| Formula | Space group | Theory | Density [g/cm³] | Energy above competing phases [meV/atom] | Cohesive energy [eV/atom] | States at Fermi level [per eV per atom] |
|---|---|---|---|---|---|---|
| H6IrLiSc | F-43m, #216 | r2SCAN | 5.66 | 18 | 3.48 | 0.19 |